- monoclinic La5N4As (space group C2/m, #12): PBEsol formation energy -1.34 eV/atom